When cubic MnCoNiSi [F-43m] is calculated with r2SCAN, the permittivity at 633 nm (ε1) is 14 and the permittivity at 633 nm (ε2) is 11.
We ran r2SCAN on tetragonal ScAu2Zn4 [P42/mnm] and found that its absorption of a small sphere in water (400 to 700 nm) is 14 μm²/μm³ and its absorption of a small sphere in water (700 to 1350 nm) is 4.5 μm²/μm³.
We ran r2SCAN on SrZnOS [Cmcm] and found that its mean electron mass is 0.37 m_e.
We ran r2SCAN on tetragonal Mn4Ni15Al [P4/mmm] and found that its volume is 11.1 Å³/atom.
When K2AgSnBr6 [I4/m] is calculated with r2SCAN+rVV10, the volume is 31.7 Å³/atom.
We ran HSE06 on orthorhombic FrRb4Br5 [Immm] and found that its calculated band gap is 5.26 eV.
When tetragonal Ca5MgCu [P4/mmm] is calculated with r2SCAN, the energy of formation is 0.03 eV/atom.
When monoclinic Rb2Hg3Br8 [C2/m] is calculated with r2SCAN+rVV10 shifted to the HSE06 gap, the onset of direct absorption at 1 per μm is 3.71 eV, the calculated onset above band gap is 0.23 eV, the onset of direct absorption at 10 per μm is 4.03 eV, the direct absorption at 589 nm is 0.00 per μm and the efficiency of an ideal solar cell 0.5 μm thick by direct absorption is 0.5 %.
When rhombohedral SrCaIrZn [R3m] is calculated with r2SCAN+rVV10, the volume is 29.8 Å³/atom.
We ran r2SCAN on triclinic Pb2RhF8 [P-1] and found that its energy above hull is 5 meV/atom, its cohesive energy is 3.86 eV/atom, its density is 6.33 g/cm³ and its formation energy with spin-orbit coupling is -2.145 eV/atom.
When trigonal Sc2CuAgSn2 [P3m1] is calculated with r2SCAN, the colour CIELAB (L*) is 78, the colour CIELAB (a*) is 3, the colour CIELAB (b*) is 5 and the colour CIELAB (C*) is 6.
We ran r2SCAN+rVV10 shifted to the HSE06 gap on tetragonal Cs2SnIBr3 [I4mm] and found that its refractive index at long wavelengths is 2.14, its electronic permittivity is 4.58, its refractive index at 589 nm is 2.16, its birefringence at long wavelengths is 0.240, its birefringence at 589 nm is 0.131 and its onset of direct absorption at 1 per μm is 1.53 eV.